DFT results

r²SCAN gives a film, in (100) orientation, of NaFeAs (about 8 Å thick, orientation given in the ordered crystal's axes, with tin in place of the outermost arsenic) a magnetic moment per atom of 0.9 μB/atom.
GGA-PBEsol predicts that tetragonal IrCoCdSi (110) (P4mm, No. 99) (4.0 Å thick) has a magnetic moment per atom of 0.4 μB/atom.
WC gives the (110) surface of IrNi2Cu (Pmmm) (8.5 Å film) a magnetic moment per atom of 0.3 μB/atom.
GGA-PBE predicts that tetragonal Fe₃C₂ (110) (I4/mmm, No. 139) (4.0 Å thick) has a magnetic moment per atom of 0.9 μB/atom.
GGA-PBEsol gives tetragonal Nb₄CrN₅ (I4/mmm, No. 139) (remark: not the ground state; doubtful) a magnetic moment per atom of 0.3 μB/atom.
AM05 predicts that kappa-carbide Fe₃AlC has a magnetic moment per atom of 0.3 μB/atom.
vdW-DF2 gives trigonal CoPdNi (11-20) (P3m1, No. 156) (5.2 Å thick) a magnetic moment per atom of 1.0 μB/atom.
GGA-PBEsol gives L10 NiFe (110) (P4/mmm, No. 123) (10.5 Å thick) a magnetic moment per atom of 1.7 μB/atom.
LDA predicts that a two-dimensional crystal of trigonal NaTiWO₄ (P3m1, No. 156) (1 ML) has a magnetic moment per atom of 0.1 μB/atom.
GGA-PBEsol predicts that orthorhombic Fe₃CoPdNi (010) (Amm2, No. 38) (5.3 Å thick) has a magnetic moment per atom of 1.9 μB/atom.
GGA-PBE gives monoclinic FeMoSi₂ (P2₁, No. 4) a magnetic moment per atom of 0.2 μB/atom.
r²SCAN predicts that rhombohedral Cs₂LiCoF₆ (R-3m, No. 166) has a magnetic moment per atom of 0.4 μB/atom.
HSE predicts that orthorhombic CrNbSe₄ (Pmn2₁, No. 31) has a magnetic moment per atom of 0.5 μB/atom.
GGA-PBE gives orthorhombic TiVO₄ (Pmn2₁, No. 31) a magnetic moment per atom of 0.2 μB/atom.
GGA-PBEsol predicts that a sheet of FeI2 (P-3m1) (3 layers) has a magnetic moment per atom of 1.3 μB/atom.
GGA-PBE predicts that the (111) surface of L12 Fe3Ga (Pm-3m) (6.3 Å film) has a magnetic moment per atom of 1.9 μB/atom.